rev-vdW-DF2 run on the reaction RuO(dmbd)* → RuO* + dmbd* on Ru(10-15), dmbd: 2,3-dimethylbutadiene finished: Ru-C distance in the transition state (breaking bond) = 3.59 Å, magnitude of the transition state's imaginary frequency (rigid slab) = 39 cm-1, net Bader charge on the adsorbate in the transition state = -0.98 e, zero-point correction to the forward barrier = -0.01 eV